formula & case & theory & result \\
\hline
an isolated pair of neutral Y and Hg atoms & lowest electronic state found & scalar-relativistic r2SCAN & energy spacing of the two most stable electronic configurations identified at an interatomic distance of 1 Å 0.19 eV; energy spacing of the two most stable electronic configurations identified at an interatomic distance of 1.1 Å 0.06 eV; energy spacing of the two most stable electronic configurations identified at an interatomic distance of 1.2 Å 0.07 eV; energy spacing of the two most stable electronic configurations identified at an interatomic distance of 1.3 Å 0.10 eV; energy spacing of the two most stable electronic configurations identified at an interatomic distance of 1.4 Å 0.19 eV; energy spacing of the two most stable electronic configurations identified at an interatomic distance of 1.5 Å 0.31 eV \\
an isolated pair of neutral Ga and Tl atoms & lowest electronic state found & scalar-relativistic r2SCAN & energy spacing of the two most stable electronic configurations identified at an interatomic distance of 0.35 Å 0.18 eV; energy spacing of the two most stable electronic configurations identified at an interatomic distance of 0.4 Å 0.14 eV; energy spacing of the two most stable electronic configurations identified at an interatomic distance of 1 Å 0.91 eV; energy spacing of the two most stable electronic configurations identified at an interatomic distance of 1.1 Å 0.49 eV; energy spacing of the two most stable electronic configurations identified at an interatomic distance of 1.8 Å 0.95 eV; energy spacing of the two most stable electronic configurations identified at an interatomic distance of 2 Å 0.90 eV \\
two-atom system of uncharged Ta and Os in free space & in the lowest electronic state located & scalar-relativistic r2SCAN & energy spacing of the two most stable electronic configurations identified at an interatomic distance of 2 Å 0.82 eV \\
two-atom system of uncharged Kr and Tc in free space & in the lowest electronic state located & scalar-relativistic r2SCAN & energy spacing of the two most stable electronic configurations identified at an interatomic distance of 0.3 Å 0.81 eV; energy spacing of the two most stable electronic configurations identified at an interatomic distance of 0.5 Å 0.20 eV; energy spacing of the two most stable electronic configurations identified at an interatomic distance of 0.7 Å 0.83 eV; energy spacing of the two most stable electronic configurations identified at an interatomic distance of 0.8 Å 0.01 eV; energy spacing of the two most stable electronic configurations identified at an interatomic distance of 0.9 Å 0.15 eV; energy spacing of the two most stable electronic configurations identified at an interatomic distance of 1 Å 0.16 eV \\
two-atom system of uncharged Xe and Re in free space & in the lowest electronic state located & scalar-relativistic r2SCAN & energy spacing of the two most stable electronic configurations identified at an interatomic distance of 0.4 Å 0.22 eV; energy spacing of the two most stable electronic configurations identified at an interatomic distance of 0.5 Å 0.12 eV; energy spacing of the two most stable electronic configurations identified at an interatomic distance of 0.7 Å 0.06 eV; energy spacing of the two most stable electronic configurations identified at an interatomic distance of 1.2 Å 0.18 eV; energy spacing of the two most stable electronic configurations identified at an interatomic distance of 1.3 Å 0.25 eV; energy spacing of the two most stable electronic configurations identified at an interatomic distance of 1.4 Å 0.01 eV \\
two-atom system of uncharged Ag and Lu in free space & in the lowest electronic state located & scalar-relativistic r2SCAN & energy spacing of the two most stable electronic configurations identified at an interatomic distance of 1.5 Å 0.22 eV; energy spacing of the two most stable electronic configurations identified at an interatomic distance of 1.6 Å 0.06 eV; energy spacing of the two most stable electronic configurations identified at an interatomic distance of 1.8 Å 0.16 eV; energy spacing of the two most stable electronic configurations identified at an interatomic distance of 2 Å 0.37 eV; energy spacing of the two most stable electronic configurations identified at an interatomic distance of 2.2 Å 0.52 eV; energy spacing of the two most stable electronic configurations identified at an interatomic distance of 2.4 Å 0.57 eV \\
two-atom system of uncharged Al and Ta in free space & in the lowest electronic state located & scalar-relativistic r2SCAN & energy spacing of the two most stable electronic configurations identified at an interatomic distance of 2 Å 0.05 eV; energy spacing of the two most stable electronic configurations identified at an interatomic distance of 2.2 Å 0.12 eV; energy spacing of the two most stable electronic configurations identified at an interatomic distance of 2.4 Å 0.01 eV \\
two-atom system of uncharged Ne and Tc in free space & in the lowest electronic state located & scalar-relativistic r2SCAN & energy spacing of the two most stable electronic configurations identified at an interatomic distance of 2.6 Å 0.16 eV; energy spacing of the two most stable electronic configurations identified at an interatomic distance of 2.8 Å 0.16 eV \\
an isolated pair of neutral Y and Ir atoms & lowest electronic state found & scalar-relativistic r2SCAN & energy spacing of the two most stable electronic configurations identified at an interatomic distance of 0.35 Å 0.31 eV; energy spacing of the two most stable electronic configurations identified at an interatomic distance of 0.4 Å 0.21 eV; energy spacing of the two most stable electronic configurations identified at an interatomic distance of 0.45 Å 0.02 eV; energy spacing of the two most stable electronic configurations identified at an interatomic distance of 0.5 Å 0.44 eV; energy spacing of the two most stable electronic configurations identified at an interatomic distance of 0.6 Å 0.23 eV; energy spacing of the two most stable electronic configurations identified at an interatomic distance of 0.7 Å 0.46 eV \\
an isolated pair of neutral V and Rh atoms & lowest electronic state found & scalar-relativistic r2SCAN & energy spacing of the two most stable electronic configurations identified at an interatomic distance of 1 Å 0.01 eV; energy spacing of the two most stable electronic configurations identified at an interatomic distance of 1.1 Å 0.07 eV; energy spacing of the two most stable electronic configurations identified at an interatomic distance of 1.2 Å 0.02 eV; energy spacing of the two most stable electronic configurations identified at an interatomic distance of 1.3 Å 0.12 eV; energy spacing of the two most stable electronic configurations identified at an interatomic distance of 1.4 Å 0.25 eV; energy spacing of the two most stable electronic configurations identified at an interatomic distance of 1.5 Å 0.43 eV \\
an isolated pair of neutral Mo and In atoms & lowest electronic state found & scalar-relativistic r2SCAN & energy spacing of the two most stable electronic configurations identified at an interatomic distance of 0.8 Å 0.48 eV; energy spacing of the two most stable electronic configurations identified at an interatomic distance of 0.9 Å 0.41 eV; energy spacing of the two most stable electronic configurations identified at an interatomic distance of 1 Å 0.31 eV; energy spacing of the two most stable electronic configurations identified at an interatomic distance of 1.1 Å 0.32 eV; energy spacing of the two most stable electronic configurations identified at an interatomic distance of 1.2 Å 0.46 eV; energy spacing of the two most stable electronic configurations identified at an interatomic distance of 1.3 Å 0.38 eV \\
an isolated pair of neutral F and Ru atoms & lowest electronic state found & scalar-relativistic r2SCAN & energy spacing of the two most stable electronic configurations identified at an interatomic distance of 1.1 Å 0.01 eV; energy spacing of the two most stable electronic configurations identified at an interatomic distance of 1.2 Å 0.44 eV; energy spacing of the two most stable electronic configurations identified at an interatomic distance of 1.3 Å 0.61 eV; energy spacing of the two most stable electronic configurations identified at an interatomic distance of 1.4 Å 0.30 eV; energy spacing of the two most stable electronic configurations identified at an interatomic distance of 1.5 Å 0.05 eV; energy spacing of the two most stable electronic configurations identified at an interatomic distance of 1.6 Å 0.15 eV \\